## a free-standing (100) film of 6 cation layers cut from polar orthorhombic (Pca21) HfO2, polar axis c, 1×2 cell, bare
r2SCAN+rVV10 results
remark: not checked against measurements
cation Bader charge averaged over cation layer 1 on both sides (layer 1 = outermost): 2.58 e
cation Bader charge averaged over cation layer 2 on both sides (layer 1 = outermost): 2.65 e
cation Bader charge averaged over cation layer 3 on both sides (layer 1 = outermost): 2.66 e

## free-standing (0001) film of 4 cation layers cut from layered hexagonal (P63/mmc) AlN, pristine surface, indexed using lattice parameters 3.3, 3.3 and 4.1 Å
r2SCAN+rVV10 results
remark: not checked against measurements
cation Bader charge averaged over cation layer 1 on both sides (layer 1 = outermost): 2.41 e
cation Bader charge averaged over cation layer 2 on both sides (layer 1 = outermost): 2.45 e

## a free-standing (011) film of 5 cation layers cut from polar orthorhombic (Pca21) Hf0.5Zr0.5O2, polar axis c, Hf and Zr in alternate planes, bare
r2SCAN+rVV10 results
remark: not checked against measurements; it may have no barrier to the lower form; only metastable
average Bader charge on the cations of cation plane 1, counting from the surface with positive polarization charge: 2.58 e
average Bader charge on the cations of cation plane 2, counting from the surface with positive polarization charge: 2.66 e
average Bader charge on the cations of cation plane 3, counting from the surface with positive polarization charge: 2.65 e
average Bader charge on the cations of cation plane 4, counting from the surface with positive polarization charge: 2.66 e
average Bader charge on the cations of cation plane 5, counting from the surface with positive polarization charge: 2.61 e

## free-standing (100)-cut membrane of rutile-structured GeO2 (P42/mnm) comprising 2 cationic layers, without adsorbed species
r2SCAN+rVV10 results
remark: not checked against measurements; the film left that phase as it relaxed, and what it became depends on the search
cation Bader charge averaged over cation layer 1 on both sides (layer 1 = outermost): 2.47 e